At the LAK on r²SCAN geometries level, an In atom (neighbours O at 2.07, 2.07, 2.09 and 2.13 Å; H at 2.28 Å; nearest metal Zn at 3.22 Å; 2.28 Å from the defect) at interstitial H (charge 0; as H on metal; nearest metals Zn at 1.7 Å, In at 2.3 Å, In at 2.5 Å, In at 3.1 Å and Zn at 3.2 Å) in amorphous In-Ga-Zn-O (In:Ga:Zn = 5:1:6) (remark: a learned potential made the glass; the structure isn't a minimum in HSE06; the isotropic part lacks core polarization; this form is never the stable one in HSE06) shows a ¹¹⁵In Fermi contact hyperfine coupling of -153 MHz, an A_min(¹¹⁵In) (hyperfine principal value of smallest magnitude) of -143 MHz, a principal ¹¹⁵In hyperfine coupling constant of intermediate magnitude of -156 MHz and a strongest principal hyperfine coupling to the indium-115 nucleus of -158 MHz.

According to rev-vdW-DF2, *CCOH → *CCO + *H over Rh(211) (remark: this method missed its lab check) has a transition-state energy relative to the adsorbed reactant of 1.08 eV.

At the HSE06 hybrid DFT level, tetragonal Hf₂PdSb₃ (space group P-4m2) (r2SCAN structure) shows a ρ₀λ product along a (constant mean free path approximation) of 15.2 ×10⁻¹⁶ Ω m², a ρλ along the c axis at constant λ of 70.5 ×10⁻¹⁶ Ω m² and a resistivity scaling figure of merit ρλ (constant-λ approximation, from orientation-averaged σ) of 20.6 ×10⁻¹⁶ Ω m².

At the LAK on r²SCAN geometries level, an O atom (bonded to 3 In and 1 Zn at 2.04 to 2.55 Å) in amorphous InGaZnO4 of low density (5.53 g/cm³) (defect-free, quenched sample 8) (remark: such values missed their lab check; a learned potential made the glass) shows a ¹⁷O NMR quadrupolar coupling parameter C_Q of 2.46 MHz.

At the r²SCAN+rVV10//rev-vdW-DF2 level, RhAl(110), Al/Rh-terminated: SiC* → C* + Si* (remark: the same calculation in rev-vdW-DF2 missed its lab check; the saddle has no imaginary mode on a rigid slab) shows a transition-state energy relative to the adsorbed reactant of 0.79 eV.

At the r²SCAN+rVV10//rev-vdW-DF2 level, *HCOOH → *HCOO + *H on Mo(110) predosed with chlorine to 8.9 atoms nm⁻² (1.12 nm² cell) (remark: the same calculation in rev-vdW-DF2 missed its lab check on clean surfaces' barriers; the layer rearranges into a higher form than its reference, and a lower one may exist; any barrier to entering the layer is left out) shows an apparent activation barrier, referenced to the gas-phase reactant of 0.05 eV.

According to r²SCAN on r²SCAN+rVV10 geometries, the reaction Si-O + NH3 → Si-NH2 + H-O of one molecule with one Si-O bond in amorphous SiO2 with one OH group to six Si (modelled as Si36O75H6) (at one 1.64 Å bond picked for a low transition state, with the attacked Si bonded to 4 O, and the leaving O to 2 Si at an angle of 120° to the bond) (remark: barely checked against measurements; the glass is a bond-switching model; probably about 0.2 eV too low, to judge by coupled cluster on molecules) has a TS energy (relative to the isolated molecule and bare glass) of 0.54 eV and an energy barrier relative to the most stable pre-reaction complex at the bond of 0.90 eV.

At the DFT-LDA level, a 5-layer stack of MoSe2 in AbA BcB CaC AbA BcB stacking (sites lettered from the bottom, anions in capitals) (remark: not checked against measurements) shows a lattice parameter fixed to that of the isolated monolayer of 3.244 Å, an electrostatic potential of the top vacuum region relative to the bottom one of -276.2 mV and an out-of-plane 2D polarisation (positive upwards) of -2.446 pC/m.

According to r²SCAN-D4//ωB97X-D3(BJ), gaseous Co(CO)(NO) (name: carbonyl(nitrosyl)cobalt) (remark: not checked against measurements) has an IP_ad of 7.81 eV, a VEA of 1.18 eV and an adiabatic electron affinity EA_ad of 1.54 eV.

At the scalar-relativistic LDA level, the isolated neutral Li–Ge diatomic system (lowest electronic state found, relative to the separate atoms) (remark: not checked against measurements) shows a pair interaction energy at an interatomic distance of 0.3 Å of 792.8 eV, a pair interaction energy at an interatomic distance of 0.35 Å of 550.2 eV, a pair interaction energy at an interatomic distance of 0.4 Å of 398.9 eV, a pair interaction energy at an interatomic distance of 0.45 Å of 297.5 eV, a pair interaction energy at an interatomic distance of 0.5 Å of 224.9 eV and a pair interaction energy at an interatomic distance of 0.6 Å of 130.5 eV.

At the r²SCAN+rVV10 level, planar-constrained hexagonal h-Al₀.₇₅Sc₀.₂₅N with 16.7% of the cations replaced by Ga (clamped to the wurtzite phase's (0001) plane at 0% biaxial strain, one quasi-random Al28Sc12Ga8N48 cell) shows a volume per cation site of 20.57 Å³, a c/a ratio of 1.413 and a (σxx + σyy)/2 with z along the plane normal, tensile positive of -26.9 GPa.

According to r²SCAN+rVV10, the reaction Si-O + HF → Si-F + H-O of one molecule with one Si-O bond in amorphous silicon oxycarbide with 9% C and no H (modelled as Si42C10O64) (at one 1.67 Å bond picked for a low transition state, with the attacked Si bonded to 4 O, and the leaving O to 2 Si at an angle of 133° to the bond, before the molecule comes) (remark: the glass is a bond-switching model) has an attacked-Si Bader charge of 3.26 e and an atoms-in-molecules (AIM) net charge of the leaving oxygen of -1.61 e.

At the B2GP-PLYP-D3(BJ)//ωB97X-D3(BJ) level, the gas-phase dissociative electron attachment e⁻ + SeH(iPr) → Se(iPr) + H⁻ (remark: not checked against measurements) shows a thermochemical threshold at 0 K of 2.62 eV.

At the B2GP-PLYP-D3(BJ)//ωB97X-D3(BJ) level, the gas-phase ion-pair formation e⁻ + GaCl2(NEt2) → GaCl(NEt2)⁺ + Cl⁻ + e⁻ (remark: not checked against measurements) shows a thermochemical threshold at 0 K of 7.51 eV.

According to r2SCAN meta-GGA, cubic Ta (space group Im-3m) (under a constant hydrostatic pressure of 8 GPa, in tension along [100], other stresses relaxed, stress and strain counted from the hydrostatic state) has a ΔV/V0 at 15% tensile strain of 3.9 %, a ΔV/V0 at 16.5% tensile strain of 4.2 %, a ΔV/V0 at 17.5% tensile strain of 4.4 %, a ΔV/V0 at 18.1% tensile strain of 4.4 %, a ΔV/V0 at 18.8% tensile strain of 4.4 % and a ΔV/V0 at 20% tensile strain of 4.5 %.

At the ωB97M-V/SMD//B3LYP-D4 with no outer waters level, the aqueous equilibrium [Ru(H2O)6]³⁺ + C10H12N2O8⁴⁻ ⇌ [Ru(C10H12N2O8)(H2O)]⁻ + 5 H2O (ligand, in any protonation state: ethylenediaminetetraacetate) (remark: this method missed its lab check; the method's mean absolute error on like measurements is 8.1 log units) shows a binding constant expressed as log10 K at 25 °C of 74.4 and a standard Gibbs free energy change for the reaction at 25 °C of -424.5 kJ mol⁻¹.

According to r2SCAN meta-GGA, the Rh_{Si} defect in beta-Si₃N₄ (in its lowest form at each charge) (remark: the supercell may bias an open shell's anisotropy; not checked against measurements) has a minimum principal component of the elastic dipole tensor for q = 0 (positive = expansive) of 1.9 eV, a median of the three elastic dipole tensor eigenvalues for the defect with charge 0 (positive when the crystal tends to expand) of 10.2 eV and a highest principal component of the elastic dipole tensor, P_max (charge state 0, positive for expansion of the host) of 18.1 eV.

According to harmonic transition-state theory on RPBE//rev-vdW-DF2, the decomposition of adsorbed Al(Me-amd)I to adsorbed Al(Me-amd) and adsorbed I on IrAl(110) terminated by both Al and Ir (Me-amd: N,N'-dimethylacetamidinate) has a log10(kf/s⁻¹) at 200 °C of 11.4, a log10(kf/s⁻¹) at 300 °C of 11.6, a log10(kf/s⁻¹) at 400 °C of 11.7 and a log₁₀(k_−1/s⁻¹), reverse step, per site with θ = 1 for each reacting adsorbate, T = 300 °C of 8.1.

According to B3LYP-D4/C-PCM, the first intermediate in the aqueous oxidation of the Ge-Te bond of GeH2(OH)-TeGeH3 (a cluster model of GeTe) by H2O2 (3 further explicit waters, etchant at 1 mol/L, multistep oxidation; at this point: with the bond whole after the oxidant has split) has a Ge–Te(leaving group) distance of 2.698 Å.

At the HSE06 on r²SCAN geometries level, Si (Fd-3m) with B on 1.56% of the Si sites (7.7×10²⁰ cm⁻³) (periodic array of neutral dopants, at the undoped r2SCAN lattice, no spin-orbit coupling) (remark: this method missed its lab check) shows a m*h,opt of 0.368 m_0 and an unscreened plasma frequency of 1.70 eV.

According to ωB97X-D3(BJ), the gas-phase reaction Hf(MeCp)2(CH3)2 + HOSiH2OSiH2OH → Hf(OSiH2OSiH2OH)(MeCp)2(CH3) + CH4 (second reactant: a molecular model of a pair of neighbouring silanols; surface modeled: silica) has a new Hf–O bond length in the first product of 1.98 Å, a Mayer bond index for the Hf-O bond formed in the first product of 0.92, a q_Hf (Hirshfeld, product 1) of 0.58 e, a newly formed H–C bond distance in product 2 of 1.10 Å and a MBO(H–C) for the new bond in the second product of 1.00.

At the CCSD(T)//ωB97X-D3(BJ) level, the gas-phase dissociative electron attachment e⁻ + SiHMeCl2 → SiMeCl2⁻ + H (remark: not checked against measurements) shows a thermochemical threshold at 0 K of 1.73 eV.

According to r²SCAN+rVV10//rev-vdW-DF2, the reaction Ru(Me-amd)2(CO)* → Ru(Me-amd)2* + CO* on Al-terminated RuAl(100) (Me-amd: N,N'-dimethylacetamidinate) (remark: the same calculation in rev-vdW-DF2 missed its lab check) has a transition-state energy relative to the adsorbed reactant of 2.06 eV.

According to r²SCAN+rVV10, the reaction Si (adatom) + Ge (top layer) → Si (top layer) + Ge (adatom) (an adatom's exchange into the top layer) on adsorbate-free Ge(001)-(2×1) (2.56 nm² cell) (remark: not checked against measurements) has a ΔE_rxn of -0.11 eV and a reaction energy for forming the product at the most favorable site found of -0.28 eV.

According to RPBE//rev-vdW-DF2, the reaction Ta(N(CH3)2)4N* → Ta(N(CH3)2)3N* + N(CH3)2* on N-terminated ε-TaN(10-11) (remark: this method puts whole depositions too far uphill) has a ΔrE for separately adsorbed species of -2.38 eV.

According to binary-encounter-Bethe (BEB) theory on Hartree-Fock orbitals with an ωB97M-V threshold, gaseous Si(OH)(OMe)2 (name: hydroxodimethoxosilicon) (remark: not checked against measurements) has a total ionisation cross section σ_ion for 50 eV electrons of 11.4 Å², a total ionisation cross section σ_ion for 70 eV electrons of 12.5 Å², a total ionisation cross section σ_ion for 100 eV electrons of 12.6 Å², a total ionisation cross section σ_ion for 200 eV electrons of 10.5 Å², a total ionisation cross section σ_ion for 500 eV electrons of 6.36 Å² and a total ionisation cross section σ_ion for 1000 eV electrons of 3.90 Å².

At the GGA-PBEsol level, antipolar o-HfO₂ (Pbca) with 3.12% Ba cation substitution compensated by 1.56% vacancies on the O sublattice (clamped to the polar phase's (111) plane at +1% biaxial strain, in its own lowest orientation, one quasi-random Hf31BaO63 cell) (remark: not checked against measurements) shows a shortest axis of the pseudocubic unit cell of 5.035 Å, a pseudocubic lattice parameter bpc, with apc ≤ bpc ≤ cpc of 5.095 Å and a longest cell edge in the pseudocubic setting of 5.267 Å.

At the DFT-LDA level, zinc and hafnium co-doped GaN, rocksalt phase, at 16.7% and 16.7% of the cation sites, respectively (stress-free, one quasi-random Ga32Zn8Hf8N48 cell) (remark: not checked against measurements) shows a unit-cell dimension a of 4.269 Å.

At the DFT-LDA level, Ba-alloyed SrTiO₃ perovskite with 1 Ba on the Sr sublattice per 8 formula units (stress-free, space group P1, pseudocubic axes a ≤ b ≤ c, single domain at 0 K and fixed strain) (remark: the same calculation in r2SCAN+rVV10 missed its lab check; functionals disagree on how polar it is; seems to include a switch that may be irreversible; the cell is polar, so this may be a frozen ferroelectric's response; omits the quantum motion that keeps real SrTiO3 non-polar) shows a secant permittivity along b between ±1 MV/cm of 226, a change in b-axis polarization from 0 to 1 MV/cm, for the stiffer sign of the field of 15.10 μC/cm2, an ESD at 1 MV/cm along b (stiffer bias polarity) of 5.04 J/cm³, a P(1 MV/cm) − P(0) along the softer sense of b of 24.74 μC/cm2 and a stored energy density at 1 MV/cm along the b axis for the softer field polarity of 5.21 J/cm³.

According to r²SCAN on r²SCAN+rVV10 geometries, substitutional Yb on the Li site at the 180° (11-20) domain wall of LiNbO₃ (R3c) (the Y wall, charge +2, defect at (0.25, 0.25, 0.25) of the non-polar parent's rhombohedral cell, one defect per 82 Å² of wall) (remark: not checked against measurements; uncorrected for its images' field, which can attract the wall) has an energy barrier for the domain wall to step through the defect in the easier direction of 0.212 eV, an activation energy for the domain wall to step through the defect (harder direction) of 0.213 eV, an overall migration barrier of the domain wall past the defect in the easier direction of 0.300 eV and an overall energy barrier for the domain wall to pass the defect, harder direction of 0.321 eV.

According to B2GP-PLYP-D3(BJ)//ωB97X-D3(BJ), gaseous Pt(CO)2(NH3) (name: amminedicarbonylplatinum) (remark: not checked against measurements) has a vertical IE of 8.55 eV, an IP_ad of 7.60 eV, an adiabatic EA (anion relaxes to weakly associated fragments) of 0.61 eV and a vertical detachment energy (VDE) of the anion as a loosely bound fragment complex of 1.13 eV.

According to RPBE, the Ge_{Sc} defect in L12 Al₃Sc (space group Pm-3m) (remark: not checked against measurements) has an isotropic elastic dipole (positive for lattice expansion) of 1.3 eV.